Calculated properties

| Crystal | Symmetry | Method | Shear modulus (Hill average) [GPa] | Young's modulus (Hill average) [GPa] | Elastic constant C11 [GPa] | Elastic constant C12 [GPa] | Elastic constant C13 [GPa] | Elastic constant C33 [GPa] |
|---|---|---|---|---|---|---|---|---|
| TaNbSe8 | P422 | PET-MAD-S 1.6 (machine-learned potential) | 35.82 | 84.45 | 116.5 | 12.33 | 6.14 | 112.4 |